Q: What does r²SCAN+rVV10 give for Na2LiHgCl5 (Cmc21, #36)?
A: The electric field gradient V_zz at Li is 0.074 ×10²¹ V/m², the η_Q(Li) is 0.93, the magnitude of the Li quadrupole coupling constant is 0.072 MHz and the highest nuclear quadrupole resonance frequency of lithium is 0.041 MHz.

Task: estimate the r2SCAN result for Na3ZrV2Se6 (C2/m, #12).
Answer: electric field gradient V_zz at Zr 2.69 ×10²¹ V/m², η_Q(Zr) 0.06, magnitude of the Zr quadrupole coupling constant 11.5 MHz, highest nuclear quadrupole resonance frequency of zirconium 3.44 MHz, electric field gradient V_zz at V -4.54 ×10²¹ V/m² and η_Q(V) 0.65

Task: estimate the r2SCAN result for TiMnCu4Zn2 (P4/mmm, #123).
Answer: electric field gradient V_zz at Ti -1.33 ×10²¹ V/m², η_Q(Ti) 0.00, magnitude of the Ti quadrupole coupling constant 7.95 MHz, highest nuclear quadrupole resonance frequency of titanium 1.70 MHz, electric field gradient V_zz at Mn 0.16 ×10²¹ V/m² and η_Q(Mn) 0.00

Q: What does r2SCAN give for Pd8Sb2Se (C2/m, #12)?
A: The electric field gradient V_zz at Sb is 3.50 ×10²¹ V/m², the η_Q(Sb) is 0.33, the magnitude of the Sb quadrupole coupling constant is 46.0 MHz, the highest nuclear quadrupole resonance frequency of antimony is 13.5 MHz, the electric field gradient V_zz at Se is -3.39 ×10²¹ V/m² and the η_Q(Se) is 0.98.